Computed values

Task: estimate the r2SCAN result for GaCuBaF₆ in C2.
Answer: formation energy from the elements -2.92 eV/atom

Q: What does r²SCAN+rVV10 shifted to the HSE06 gap give for C₁₄H₁₈CuIN₄S₂ in C2/c?
A: The refractive index n (λ → ∞) is 1.86, the ε_inf is 3.46, the n(589 nm) is 1.93, the double refraction at long wavelengths is 0.124, the Δn at 589 nm is 0.140 and the Abbe value is 15.

Task: estimate the r²SCAN+rVV10 result for PtLa₂As in Cmcm.
Answer: N_5d(E_F) of La in states/(eV·La atom) 1.01, N_4f(E_F) of La in states/(eV·La atom) 0.080, N_5d(E_F) of Pt in states/(eV·Pt atom) 0.15, N_4s(E_F) of As in states/(eV·As atom) 0.006 and N_4p(E_F) of As in states/(eV·As atom) 0.092

Task: estimate the r2SCAN result for Sc4C2SbSe in P-6m2 (remark: metallic, and in good metals electrons carry most of the heat).
Answer: electronic contribution to the thermal conductivity (WF law, PBEsol with SOC, 300 K) 12 W m-1 K-1, K/G 1.53, speed of longitudinal sound waves 6.61 km/s, transverse acoustic velocity 3.91 km/s, v_m 4.33 km/s, Debye temperature T_D 499 K and amorphous limit of the lattice thermal conductivity 1.2 W m-1 K-1

Task: estimate the r2SCAN result for ZnAg₂Ca in Cmcm.
Answer: absorption cross section per unit volume of a small sphere in water from 400 to 700 nm 26 μm²/μm³ and absorption cross section per unit volume of a small sphere in water from 700 to 1350 nm 3.5 μm²/μm³

Q: What does r2SCAN give for PtMoVTi in F-43m?
A: The ⟨V_Bader⟩(Ti) is 9.2 Å³, the ⟨V_Bader⟩(V) is 10.2 Å³, the ⟨V_Bader⟩(Mo) is 17.7 Å³ and the ⟨V_Bader⟩(Pt) is 22.2 Å³.

Q: What does r2SCAN give for IrLaSi in P2₁3?
A: The DOS(E_F) is 0.31 per eV per atom.

Task: estimate the r²SCAN+U+rVV10 result for CoI₂·2H₂O in P-1.
Answer: electron mass 2° off the a-axis 12 m_e and electron effective mass m_e* (5° off the b-axis) 20 m_e